1. bare (0001)-oriented α-Al2O3 substrate, ordered monolayer of the sulfonic acid C8H18O3S (R-SO3H → RSO3* + H*, R = octyl, H* on a surface anion), 3.41 molecules per nm², 2 per cell: optB88-vdW on rev-vdW-DF2 geometries (remark: not checked against measurements) SAM formation energy per molecule vs the unfunctionalized surface and gas-phase precursor (negative if exothermic) -3.89 eV
2. bare Au(111) substrate, ordered monolayer of the phosphonic acid C4H11O3P (R-PO(OH)2 → RPO3H* + ½ H2, R = butyl), 4.58 molecules per nm², 1 per cell: r2SCAN+rVV10 on rev-vdW-DF2 geometries (remark: not checked against measurements; without the herringbone reconstruction) SAM formation energy per molecule vs the unfunctionalized surface and gas-phase precursor (negative if exothermic) -0.86 eV, bare-surface work function Φ0 5.25 eV